DFT results

- aqueous cleavage of the Si-Si bond of Si(OH)-Si at a corner of a ten-atom cage cut from silicon and capped with H, as on a (111) face (a cluster model of silicon) by F⁻ with NH4⁺, 3 further explicit waters, etchant at 1 mol/L, its parts already together, associative path: ωB97M-V/SMD//B3LYP-D4 (remark: this method missed its lab check; no saddle was found, so a constrained structure stands in for it) G(TS2) − G(separated reactants) for the Si–Si bond-breaking step at 25 °C 56.5 kJ/mol
- Si–N bond rupture upon H3PO4 attack on the silicon nitride model compound Si(NH2)2(OH)-NHSiH3 in aqueous media, no further explicit waters, etchant at 1 mol/L, associative path: r2SCAN-D4/SMD//B3LYP-D4 (remark: this method missed its lab check; the vibrations don't confirm a saddle) G_rel of the 2nd TS (H transfer, 25 °C, reference: reactants at infinite separation) -41.4 kJ/mol
- the aqueous cleavage of the Si-H bond of SiH(SiH3)2-H (a cluster model of silicon) by HF, 2 further explicit waters, etchant at 1 mol/L, associative path: PBE0-D3(BJ)/SMD//B3LYP-D4 (remark: this method missed its lab check; in ωB97M-V/SMD it lies below a neighboring minimum, so is no barrier from that side) free energy of the second transition state (Si–H bond breaking and hydrogen transfer) with respect to the isolated reactants at 25 °C 109.0 kJ/mol
- the aqueous oxidation of the Ge-Si bond of Ge(OSiH3)2(SiH3)-SiH3 (a cluster model of SiGe under its native oxide) by H2O2, 3 further explicit waters, etchant at 1 mol/L, multistep oxidation: PBE0-D3(BJ)/SMD//B3LYP-D4 (remark: this method missed its lab check; no saddle was found, so a constrained structure stands in for it; in ωB97M-V/SMD it lies below a neighboring minimum, so is no barrier from that side) ΔG‡(TS2) with respect to the separated reactants for Ge–Si bond scission at 25 °C 73.9 kJ/mol